GeGaBiSe [P3m1, #156]; PET-OMat-S+D3(BJ) (machine-learned potential); energy of formation: -0.14 eV/atom
MnRhSr2N [P4/mmm, #123]; r²SCAN; energy of formation: -0.24 eV/atom
In2Ca3As4 [C2/m, #12]; SOGGA; energy of formation: -0.73 eV/atom
NbBiBa2O6 [C2/m, #12]; SevenNet-0+D3(BJ) (machine-learned potential); energy of formation: -2.55 eV/atom
Ga4B2P5Sb [P3m1]; PBEsol; energy of formation: -0.07 eV/atom
AlRu7 [Fm-3m, #225]; optB86b-vdW; energy of formation: 0.03 eV/atom
InPS3 [Immm, #71]; r²SCAN; energy of formation: -0.35 eV/atom
V8Ni [I4/mmm]; r2SCAN+rVV10; energy of formation: -0.07 eV/atom
PdZrSb [Pnma, #62]; PET-OMat-S (machine-learned potential); energy of formation: -0.74 eV/atom
Hf3NbN4 [Fmmm]; optPBE-vdW (remark: doubtful: it includes the strain energy of another functional's geometry); energy of formation: -1.70 eV/atom
MnCoNi4 [Pmmm]; r²SCAN (remark: doubtful); energy of formation: -0.07 eV/atom
La2AuCdSi2 [P-6m2]; HSE06 (remark: doubtful: it includes the strain energy of another functional's geometry); energy of formation: -0.73 eV/atom
AlGa2In5N8 [P3m1, #156]; MACE-MPA-0 (machine-learned potential); energy of formation: -0.22 eV/atom
Zn4PdPt5 [P4/mmm, #123]; BEEF-vdW; energy of formation: -0.45 eV/atom
Cu3PtY2La2 [Cm, #8]; r2SCAN+SOC (remark: doubtful: it includes the strain energy of another functional's geometry); energy of formation: -0.48 eV/atom
AlTaHf [P6_3/mmc, #194]; mBEEF; energy of formation: -0.25 eV/atom